Computed values

Crystal  Symmetry  System  Method  Result
ReNaO3  Pm-3m, no. 221  -  GGA-PBEsol  formation energy -1.8 eV/atom
Yb2NiZnSn2  Pmc21  -  r2SCAN meta-GGA  theoretical band gap 0.0 eV
Pd3Ni3Hf2  P63/mmc, no. 194  -  r2SCAN meta-GGA  magnetic moment 0.0 μB/atom
Ga3Ru4Ge4  P-4c2, no. 116  -  r2SCAN meta-GGA  density 9.20 g/cm³; energy above competing phases 67 meV/atom; cohesive energy 4.76 eV/atom; states at Fermi level 0.53 per eV per atom
Cu2Na4Te2S  Cmcm, no. 63  (110) surface  r2SCAN meta-GGA  surface energy 0.1 J/m2
AgBaPO4  P21/c, no. 14  -  r2SCAN meta-GGA  overpotential of oxygen evolution 0.97 V; free energy of the step from OH to O 2.20 eV; free energy of adsorbed OH 2.13 eV; distance from 1.6 eV of the free energy of the step from OH to O 0.60 eV
TcN  Pm-3m  (221) surface  r2SCAN meta-GGA  work function 4.7 eV
Fe2Mn2BAs2  I4/m, no. 87  -  r2SCAN meta-GGA  bulk modulus 119 GPa
IrBaSb2  Cmcm, no. 63  (001) surface  r2SCAN meta-GGA  work function 3.6 eV
BeB12H12  C2/c, no. 15  -  HSE06 hybrid DFT  theoretical band gap 6.9 eV
In4S3  Pnnm, no. 58  -  HSE06 hybrid DFT  theoretical band gap 1.1 eV
Mn2Co2PdSb2  P-4m2  (001) surface, slab: large  r2SCAN meta-GGA  adsorption energy of O by r2SCAN 0.97 eV
AgNaSiS3  C2221, no. 20  -  r²SCAN+rVV10  density 3.24 g/cm³; energy above competing phases 30 meV/atom; cohesive energy 3.86 eV/atom
InNaGeO4  Pnma, no. 62  (010) surface  r2SCAN meta-GGA  surface energy 0.8 J/m2
MgV2O6  P-3  -  r2SCAN meta-GGA  bulk modulus 127 GPa
Ag3GeO4  P-43n, no. 218  -  r2SCAN meta-GGA  bulk modulus 103 GPa